PBEsol+DMFT gives Ca2TiNi3As4 in C222 a largest persistent d-electron local moment in the paramagnet of 0.272 Bohr magnetons and a largest instantaneous d-shell magnetic moment of 1.659 Bohr magnetons.
HISS gives a neutral Si vacancy (next to 3 Si) in Sn3Si4C3 in Cm (30-atom cell) a density of states within about 0.4 eV of the Fermi energy of 0.144 states/eV per atom.
rVV10 predicts that a sheet of HfSn2S6 in P-31m (2 layers) (remark: doubtful: the cells may differ in a second way, such as a distortion that only some of them made, so their differences needn't come from the stated change) has a theoretical band gap of 0.77 eV.
MACE-MPA-0 (machine-learned potential) predicts that Al6Sb5As in #189 has a G_VRH of 17.87 GPa, an aggregate Young's modulus Y (VRH) of 48.35 GPa, a largest normal-mode wavenumber at the simulation cell's Brillouin-zone center of 239.7 cm-1, a mixing energy relative to AlAs and AlSb in the P63/mmc structure of 8.186 meV/atom, a VRH Poisson's ratio of 0.353 and a speed of sound (longitudinal, polycrystalline) of 3.900 km/s.